First-principles data

In the lab, Ga0.8Al0.2N (alloy, P63mc) shows an optical gap of 3.88 eV (film, n-type, on sapphire, from transmission cut-off near 320 nm, nominal composition, optical transmission). Within DFT-HSE06, ordered Ga₀.₈Al₀.₂N (#44) is found to have a calculated smallest direct gap of 3.404 eV. ordered Mo₀.₂₅W₀.₇₅ (#71) (-1% biaxial strain in the (010) plane) was studied in DFT-r2SCAN, where its lattice constant a equals 3.132 Å, its lattice constant b equals 4.510 Å, its lattice constant c equals 8.863 Å, its density equals 17.17 g/cm³, its mean distance to the nearest neighbour equals 2.712 Å and its shortest distance from Mo to its first shell of neighbours equals 2.711 Å. Within r2SCAN+SOC, Cs2SnZn2Te4 (C2/m) is found to have a hole mass (harmonic mean over directions) of 0.816 m_e. W₂Mo₄C₅Si (#156) was studied in DFT-PBEsol, where its phonon-limited resistivity at 300 K equals 24 μΩ cm. Within DFT-PBEsol, AgCr₄NiTe₈ (#216) is found to have a lowest optical phonon at the zone centre (negative if imaginary) of 61.15 cm⁻¹. TiZnIn2 (P4/mmm) (on the lattice of ScZnIn2) was studied in DFT-r2SCAN (remark: doubtful: differences from other cells or methods may come from unequal k-meshes, smearings or other settings), where its lowest optical phonon at the zone centre (negative if imaginary) equals 79.80 cm⁻¹. V3W5 (Im-3m) was studied in DFT (LDA) (remark: doubtful: it includes the strain energy of another functional's geometry), where its energy of formation equals -0.1 eV/atom. Within DFT-HSE06, Ca₂MgSe₃ (#164) (on the lattice of Ca2MgS3) is found to have a calculated band gap of 2.8 eV. Within r2SCANh, Mn₃Mg₂STe₄ (#160) (remark: not the ground state) is found to have a net moment of 1.5 μB/atom. Within PET-OMAD-S+D3(BJ) (machine-learned potential), Al₃AsSb₂ (#119) (-1.2% biaxial strain in the (001) plane) is found to have a volume of 26 Å³/atom. LiCuGa₂Se₄ (#121) (+1% uniaxial strain along [100], other dimensions held) was studied in BEEF-vdW, where its calculated smallest direct gap equals 0.404 eV. Within GW (G0W0 from r2SCAN), magnesium carbonate (#150) (+2% uniaxial strain along [0001], other dimensions held) is found to have a calculated band gap of 8.4 eV.